Simulation summary

Crystal & Space group & System & Method & Remark & Result & experiment \\
\hline
Cd$_2$AsI & I-42d & on the lattice of Cd2AsBr & HISS & - & theoretical minimum direct band gap 1.959 eV & - \\
Al$_5$P$_2$As$_2$Sb & R3m & - & HSE & - & theoretical minimum direct band gap 1.498 eV; hole effective mass m$_h$* harmonically averaged over directions 0.289 m_0 & - \\
YAl$_3$N$_4$ & I$\bar{4}$2m & - & r2SCAN+rVV10 & - & theoretical minimum direct band gap 3.479 eV & - \\
ordered Si$_{0.5}$Sn$_{0.5}$ & P$\bar{6}$m2 & -2% isotropic strain within the (0001) plane & WC & doubtful: the gap is so narrow that the bands may be crossed or inverted & theoretical minimum direct band gap 0.425 eV & - \\
CuPN$_2$ & I$\bar{4}$2d & - & evGW@r2SCAN & - & theoretical minimum direct band gap 3.506 eV & - \\
ordered Si$_{0.75}$Ge$_{0.25}$O$_2$ & Pmmm & - & DSH & - & theoretical minimum direct band gap 7.950 eV & - \\
Rb2MgGeTe4 & I-42m & - & HISS & - & theoretical minimum direct band gap 2.066 eV; hole effective mass m$_h$* harmonically averaged over directions 0.693 m_0 & - \\
Al$_7$P$_3$As$_4$ & R3m & in the Ga$_7$P$_3$As$_4$ lattice & HISS & - & theoretical minimum direct band gap 3.281 eV & - \\
cadmium germanium phosphide chalcopyrite & - & -0.5% isotropic strain within the (001) plane & HSE & - & theoretical minimum direct band gap 1.715 eV; strain energy 0.365 meV atom⁻¹; average of the two in-plane principal stresses (tension taken as positive) -0.523 GPa & unstrained CdGeP2 (chalcopyrite, I-42d): band gap = 1.72 eV \\
SrGaInS$_4$ & P4/nbm & - & HSE & - & theoretical minimum direct band gap 3.743 eV & - \\
InGa3As4 & Pm & on the lattice of InGa3P4 & revPBE0 & - & theoretical minimum direct band gap 2.133 eV & In0.25Ga0.75As (alloy, F-43m): band gap = 1.18 eV (film, strained on GaAs, optical measurement) \\
ordered Hg$_{0.4}$Zn$_{0.6}$S & R3m & +1% strain applied along the [11$\bar{2}$0] axis & PBE0 & - & theoretical minimum direct band gap 2.220 eV; strain energy 0.460 meV atom⁻¹; uniaxial tensile stress (negative in compression) 0.664 GPa & - \\
CdSnSiO$_5$ & C2/c & - & M06-2X & - & theoretical minimum direct band gap 7.651 eV & - \\
BeCN$_2$ & I$\bar{4}$m2 & +1% strain applied along the [001] axis & r2SCAN+D3(BJ) & - & theoretical minimum direct band gap 4.442 eV & - \\
full-Heusler NbFe$_2$Al & - & -2% isotropic strain within the (110) plane & LC-ωPBE & - & theoretical minimum direct band gap 5.440 eV; strain energy 21.23 meV atom⁻¹; average of the two in-plane principal stresses (tension taken as positive) -13.85 GPa & - \\
cristobalite-like boron phosphate & - & external pressure of 4 GPa & HSE03 & - & theoretical minimum direct band gap 9.906 eV & - \\
Be2SnSiAs4 & I-4 & -0.8% biaxial strain in the (110) plane & HSE & - & theoretical minimum direct band gap 1.559 eV; strain energy 1.453 meV atom⁻¹; average of the two in-plane principal stresses (tension taken as positive) -1.438 GPa & - \\
Sr4Bi2O & I4mm & - & DFT-LDA & - & theoretical minimum direct band gap 0.892 eV & - \\
Sr$_3$VPO$_8$ & R3m & external pressure of 10 GPa & SOGGA & - & theoretical minimum direct band gap 4.038 eV & - \\
SrZrP$_2$O$_8$ & P$\bar{3}$m1 & - & r²SCAN & - & theoretical minimum direct band gap 4.399 eV & - \\
CdS (cadmium sulphide) & P6$_3$mc & external pressure of 10 GPa & r2SCAN0 & - & theoretical minimum direct band gap 3.362 eV & CdS (zincblende, F-43m) at ambient pressure: band gap = 2.4 eV (300 K, direct) \\
Sr$_2$IrH$_5$ & I4mm & +3.6% strain applied along the [001] axis & evGW@r2SCAN & - & theoretical minimum direct band gap 1.982 eV & - \\
Ba$_2$YO$_3$F & P4/nmm & - & DSH & - & theoretical minimum direct band gap 6.672 eV & - \\
KY2F7 & Cmmm & - & DD-r2SCANH+SOC & - & theoretical minimum direct band gap 12.21 eV & - \\
AgBS$_2$ & C2/c & - & PBEsol+D3(BJ) & - & theoretical minimum direct band gap 1.871 eV & - \\
ordered Ga$_{0.5}$Al$_{0.5}$N & P3m1 & in the InAlN$_2$ lattice & rSCAN & - & theoretical minimum direct band gap 2.097 eV & - \\
In$_4$GaP$_3$Sb$_2$ & Imm2 & - & evGW@r2SCAN & - & theoretical minimum direct band gap 0.600 eV & - \\
SnMgSeTe & P63mc & - & rVV10 & - & theoretical minimum direct band gap 1.072 eV & - \\
Ag3SnF7 & Cm & at 4 GPa & HSE & - & theoretical minimum direct band gap 2.529 eV & - \\
HfGeO$_4$ (hafnium germanate) & I4$_1$/amd & - & mBJ & - & theoretical minimum direct band gap 6.487 eV & - \\
Sr$_2$HfS$_4$ & Pbam & +0.5% strain applied along the [010] axis & r²SCAN & - & theoretical minimum direct band gap 1.885 eV & - \\
MgCdZn$_2$O$_4$ & Pmm2 & - & DFT-LDA & - & theoretical minimum direct band gap 0.716 eV & - \\